- ZrTiSi4 [F222]: GGA-PBE electronic DOS in a window of about ±0.2 eV centered on the Fermi energy 0.347 states/eV per atom